Computed values

ScInGaCrO6 [R3, No. 146] by mBEEF => net magnetization 0.30 μB/atom
PtFePdNi [P2/m, No. 10] by r2SCAN => net magnetization 1.16 μB/atom
Ba3Fe2SnO9 [P-3m1, No. 164] by PBEsol => net magnetization 0.53 μB/atom
MnPt7 [I4/mmm, No. 139], +0.75% axial strain in the [001] direction by r2SCAN => net magnetization 0.00 μB/atom
Ca2NiO4 [Fd-3m, No. 227], at the lattice parameters of Sr2NiO4 by PBEsol => net magnetization 0.57 μB/atom
Mg4MnCd3S4Te4 [Cm, No. 8], +3% axial strain in the [010] direction by LAK => net magnetization 0.31 μB/atom
Co3PtNi2 [P2/m, No. 10] by LDA (VWN) => net magnetization 1.12 μB/atom
BaLaFeNbO6 [I-4, No. 82] by HSE06 => net magnetization 0.40 μB/atom
FePt3 [P4/mmm, No. 123] by r2SCAN => net magnetization 0.00 μB/atom [expt.: FePt3 (disordered fcc, Fm-3m): saturation moment per atom 1 μB (disordered by cold working, low temperature)]
WMo2VSe8 [P3m1] by r2SCAN+D3(BJ) => net magnetization 0.08 μB/atom
Fe2PtCu8 [C2/m, No. 12] by TM => net magnetization 0.52 μB/atom
MoCo3B2 [P6/mmm, No. 191], at the lattice parameters of NbCo3B2 by PBEsol (remark: doubtful) => net magnetization 0.00 μB/atom